First-principles data

Formula & Case & Functional & Remark & Result \\
\hline
HBr/InP(110) (6.1 molecules nm⁻² adsorbed on the clean surface) & 1.47 nm² slab cell & r2SCAN+rVV10 & a rebuilt layer, which a real surface needn't reach; from a provisional projection & mean Br-In ICOHP for added bromine bonded to 1 In -5.23 eV; mean ICOBI per Br–In bond, added Br with 1 In neighbors 0.86 \\
amorphous indium gallium zinc oxide with an atomic ratio of In:Ga:Zn = 1:1:2 & O atom (bonded to 4 Zn at 1.94 to 2.01 Å), defect-free quenched configuration #3 & r2SCAN with semicore states & such values missed their lab check; a learned potential made the glass; the sign means little, as η is near 1 & C_Q (e²qQ/h) of ¹⁷O -1.74 MHz \\